Calculated properties

Within r2SCAN+D3(BJ), C10H8 (space group P21/c) (at 1 GPa) is found to have an electron effective mass of 2.89 electron masses.
In (indium) (space group I4/mmm) was studied in PBEsol, where its elastic constant C44 equals 8.77 GPa. As measured, In (I4/mmm) has a C44 of 6.51 GPa (tetragonal, single crystal).
Ba3SrNb2O9 (space group P-3m1) was studied in r2SCAN+rVV10, where its theoretical band gap equals 3.31 eV.
Within r2SCAN, ruthenium silicide (Ru8Si) (space group I4/mmm) is found to have a formation energy of 0.01 eV per atom.